A neutral Cd-on-Pb antisite defect (Cd_Pb) (site 2 of 4) in lead cadmium tin telluride Pb4Cd2SnTe7 (space group Cm) (42-atom cell, from the pure elements) was studied in LDA (remark: doubtful: it includes the strain energy of another functional's geometry), where its energy of formation equals 0.52 eV.
Within r²SCAN+rVV10, a (110)-oriented surface of Y-Ir-Ni compound Y5Ir4Ni (space group P4/mmm) (7.1 Å film) is found to have a computed Eg of 0.00 eV.
A (100)-oriented surface of Pt-Sn compound Pt7Sn3 (space group C2/m) (15.2 Å film) was studied in r²SCAN (remark: doubtful: it includes the strain energy of another functional's geometry), where its surface formation energy equals 0.95 J m-2.
Cu2HfSe2S (space group P21/m) was studied in r²SCAN, where its strong optical absorption onset E_onset at 10 μm⁻¹ equals 1.907 eV, its 589 nm reflectivity equals 37.84 %, its refractive index at a wavelength of 589 nm equals 4.007, its absorption index k at 589 nm equals 0.845, its refractive index at a wavelength of 193 nm equals 2.180 and its absorption index k at 193 nm equals 1.569.
Within HSE, a (11-20)-oriented surface of Pd-Ag-Cu-In compound Pd2AgCuIn (space group R3m) (7.2 Å film) (remark: doubtful) is found to have a density of states N(E) averaged over approximately EF ± 0.2 eV of 0.337 states/eV per atom.
A neutral Al-on-Nb antisite defect (Al_Nb) in Ta-Nb-Al compound Ta2NbAl9 (space group I4/mmm) (48-atom cell, from the pure elements) was studied in OFR2 (remark: doubtful: it includes the strain energy of another functional's geometry), where its energy of formation equals 3.26 eV.
ZrAlNb2C3 (space group Cm) was studied in SCAN, where its density of states N(E) averaged over approximately EF ± 0.4 eV equals 0.332 states/eV per atom.
Within HSE, the Ca-Mg-La compound CaMgLa2 (space group P4/mmm) is found to have a density of states N(E) averaged over approximately EF ± 0.4 eV of 0.830 states/eV per atom.
Within r²SCAN+SOC, In-site Ge (Ge_In) (site 2 of 3) in silver copper indium telluride Ag3CuIn4Te8 (space group P-4) (1 in 8) (remark: doubtful: it includes the strain energy of another functional's geometry) is found to have a ΔE_sub of 1.61 eV.
A neutral Pd vacancy (site 4 of 7) in Fe3Pd13 (space group Amm2) (32-atom cell) was studied in HSE, where its density of states N(E) averaged over approximately EF ± 0.4 eV equals 0.435 states/eV per atom, its spin polarization around the Fermi energy equals -53.32 %, its M_tot per cell equals 28.77 μB and its largest atomic spin magnetic moment equals 3.831 μB.
Within r²SCAN+SOC, a (11-20)-oriented surface of Y-Au-Zn compound Y3AuZn2 (space group P-3m1) (12.5 Å film) is found to have an electron work function of 3.58 eV.
Within r²SCAN+D3(BJ)-ATM, the (10-10) surface of Mg3Pt2PdGa3 (space group P-62m) (12.0 Å film) (remark: doubtful) is found to have a density of states N(E) averaged over approximately EF ± 0.2 eV of 0.358 states/eV per atom.